With B2GP-PLYP-D3(BJ)//ωB97X-D3(BJ), we obtain for the gas-phase dissociative electron attachment e⁻ + TeH(OSiMe3) → TeH⁻ + OSiMe3 (remark: not checked against measurements) a thermochemical threshold at 0 K of 0.76 eV.